DFT results

Compound, Case, Method, Remark, 0 K thermochemical limit for the reaction [eV]
gas-phase dissociative ionization e⁻ + AlMe2(iPr-amd) → AlMe2 + iPr-amd⁺ (rearranged) + 2 e⁻, "iPr-amd: N,N'-diisopropylacetamidinato", B2GP-PLYP-D3(BJ)//ωB97X-D3(BJ), not checked against measurements, 10.74